DFT results

1. H4NBr in P-43m, (110) surface, 5.6 Å film: r²SCAN film thickness measured between the outermost atomic centers 4.181 Å, shortest interatomic distance 1.018 Å